Calculated properties

1. gas-phase reaction Al(CH3)ClI → AlI + CH3Cl: ωB97M(2)//PBE0-D3(BJ) (remark: the same calculation in ωB97M-V missed its lab check on main-group barriers; the program warned about an electronic state) enthalpy barrier at 298 K for one step 430.1 kJ/mol
2. the gas-phase reaction SiH3(hmds) → SiH3 + hmds, hmds: bis(trimethylsilyl)amido: ωB97M-V//PBE0-D3(BJ) (remark: not checked against measurements) bond dissociation enthalpy (BDE) at 298 K 454.3 kJ/mol, ΔG_rxn at 298 K and 1 bar 398 kJ/mol, ΔG_rxn at 500 K and 1 bar 360 kJ/mol, ΔG_rxn at 700 K and 1 bar 322 kJ/mol
3. amorphous InGaZnO4 surface bearing 6.9 OH per square nanometre, etch step *In + *OH + HF(g) + HF(g) → *In-F + HF(g) + H2O(g) (HF turning OH into H2O, with a second HF as the proton's relay, with its F going to In), surface unit cell of 1.16 nm²: rev-vdW-DF2//r²SCAN+rVV10 (remark: not checked against measurements; one patch of a glass that a learned potential made; the surface is metastable, as it has a lower form) joint adsorption energy of both molecules prior to reaction, with negative values for bound states -1.52 eV, ΔE_rxn (separated reactants → separated products) -0.46 eV, ΔE from separated reactants to adsorbed products, prior to desorption -1.75 eV, E_des,total (both gaseous products) 1.29 eV
4. vanadous chloride (VCl2) [C2/m, monoclinic]: optB88-vdW//rev-vdW-DF2 (remark: open d shells are described poorly without a U; on a k-mesh that can miss the band edges) calculated Eg 1.39 eV